Computed values

GGA-PBEsol gives the (100) F1 Se2 Sr1 Y1 surface [P4/nmm] (8.1-Å-thick slab) an electron affinity χ of 3.81 eV.
GGA-PBEsol gives the (110) In2 S1 Se1 surface [Pmn21] (7.6-Å-thick slab) an electron affinity χ of 4.64 eV.
r2SCAN+D3(BJ) gives the (100) Cs2 F5 O1 Sb1 surface [I4mm] (6.3-Å-thick slab) an electron affinity χ of 2.10 eV.
GGA-PBEsol gives the (100) Be1 Se4 Zn3 surface [I-42m] (11.0-Å-thick slab) an electron affinity χ of 4.96 eV.
LDA gives the (010) surface of MgCd3SSe3 [Cm] (10.6 Å film) an electron affinity χ of 4.52 eV.
HSE predicts that the (001) Pb5 Se4 Te1 surface [I4/mmm] (15.4-Å-thick slab) has an electron affinity χ of 3.74 eV.
LDA gives the (010) Cu1 In1 Se3 Sr1 surface [P21/m] (10.1-Å-thick slab) an electron affinity χ of 4.31 eV.
HSE predicts that the (11-20) Pb5 S1 Te4 surface [R-3m] (9.0-Å-thick slab) has an electron affinity χ of 3.52 eV.
LDA predicts that a freestanding sheet of Ca1 P1 S3 [R-3] (4 layers thick) has an electron affinity χ of 4.30 eV.
AM05 predicts that the (0001) F3 Y1 surface [P-3c1] (10.4-Å-thick slab) has an electron affinity χ of 1.30 eV.
TPSS gives the (001) Ruddlesden-Popper Sr2TiO4 surface (6.3-Å-thick slab) an electron affinity χ of 1.91 eV.
HSE12s predicts that the (110) O6 Ra2 Ta1 Tl1 surface [Fm-3m] (12.0-Å-thick slab) has an electron affinity χ of 4.49 eV.
r²SCAN gives the (100) surface of Mg4ZnSe5 [I-4m2] (8.3 Å film) an electron affinity χ of 3.31 eV.
r2SCAN+D3(BJ) predicts that a freestanding sheet of As1 P1 [R-3m] (2 layers thick) has an electron affinity χ of 4.45 eV.
r²SCAN predicts that the (100) Ba2 Bi1 Hg1 Sb1 surface [Cmc21] (7.4-Å-thick slab) has an electron affinity χ of 2.75 eV.
HLE16 predicts that the (010) Mg2 Ra1 S3 surface [Immm] (10.4-Å-thick slab) has an electron affinity χ of 2.38 eV.
LDA gives the (001) Cl1 Li1 surface [P42/mnm] (11.8-Å-thick slab) an electron affinity χ of 2.05 eV.
SCAN+rVV10 predicts that a sheet of HfZrS2Se2 [C2/m] (5 layers) has an electron affinity χ of 5.25 eV.
GGA-PBEsol predicts that the (110) As3 Br1 Hg2 surface [C2/c] (12.1-Å-thick slab) has an electron affinity χ of 4.59 eV.
r2SCAN+rVV10 gives the (110) Ca4 O5 Zn1 surface [I4] (10.4-Å-thick slab) an electron affinity χ of 1.11 eV.
vdW-DF2 predicts that the (010) Ag1 Al1 Cd1 Te3 surface [Cm] (11.1-Å-thick slab) has an electron affinity χ of 4.17 eV.
GGA-PBEsol predicts that the (001) As4 Pd1 Pt1 surface [P21/c] (6.0-Å-thick slab) has an electron affinity χ of 4.75 eV.
r²SCAN gives the (100) surface of Hg3Zn2Te5 [C2] (5.0 Å film) an electron affinity χ of 3.32 eV.
GGA-PBEsol predicts that the (100) Ag2 Ca1 Ge1 S4 surface [I222] (16.9-Å-thick slab) has an electron affinity χ of 4.55 eV.
HSE predicts that the (010) surface of Rb2AgTaS4 [Fddd] (10.1 Å film) has an electron affinity χ of 2.84 eV.
HSE predicts that the (110) surface of ZnPo [F-43m] (20.0 Å film) has an electron affinity χ of 4.13 eV.
HSE gives the (100) Ag2 O4 Si1 Zn1 surface [I-4] (9.9-Å-thick slab) an electron affinity χ of 4.81 eV.
HSE gives the (010) As1 Ga2 In2 N3 surface [Cm] (3.4-Å-thick slab) an electron affinity χ of 3.27 eV.
r2SCAN+D3(BJ) predicts that the (100) Bi1 O5 Rb1 Sr2 surface [Immm] (4.2-Å-thick slab) has an electron affinity χ of 2.55 eV.
r2SCAN+D3(BJ) gives a freestanding sheet of Se4 Te2 Zr3 [C2/m] (2 layers thick) an electron affinity χ of 5.09 eV.
N12-SX gives the (11-20) Cd3 S2 Te2 Zn1 surface [P3m1] (4.3-Å-thick slab) an electron affinity χ of 2.89 eV.
HSE gives the (111) surface of Mg8SiSn3 [Pm-3m] (3.8 Å film) an electron affinity χ of 3.02 eV.